Formula  System  Method  Remark  Result
isolated slab with 6 metal-atom layers built from bulk P42/nmc Hf0.5Zr0.5O2 in the (110) orientation  indexed with a = 3.6 Å, b = 3.6 Å, c = 5.2 Å, alternating Hf/Zr layers, coverage of 3 H2O per 26 Å² surface cell on each side  r2SCAN+rVV10  not checked against measurements; some molecules are loosely bound and turn easily; sensitive to the arrangement of H  effective coordination number in cation layer 1 (counted from the face with the higher vacuum level) 7.7; effective coordination number in cation layer 2 (counted from the face with the higher vacuum level) 6.3; effective coordination number in cation layer 3 (counted from the face with the higher vacuum level) 6.8; effective coordination number in cation layer 4 (counted from the face with the higher vacuum level) 6.8; effective coordination number in cation layer 5 (counted from the face with the higher vacuum level) 6.3; effective coordination number in cation layer 6 (counted from the face with the higher vacuum level) 7.7
unsupported 6-cation-layer ZrO2 (010) slab cleaved from the monoclinic P21/c phase  -1.5% in-plane biaxial strain, unpassivated  r2SCAN+rVV10  not checked against measurements  effective coordination number in cation layer 1 (counted from the surface, mean of both faces) 5.2; effective coordination number in cation layer 2 (counted from the surface, mean of both faces) 6.4; effective coordination number in cation layer 3 (counted from the surface, mean of both faces) 6.6
a free-standing (110) film of 3 cation layers cut from cubic (Fm-3m) HfO2  bare, held to its symmetry  r2SCAN+rVV10  not checked against measurements; keeps its phase only while its symmetry is held  effective coordination number in cation layer 1 (counted from the surface, mean of both faces) 5.9; effective coordination number in cation layer 2 (counted from the surface, mean of both faces) 8.0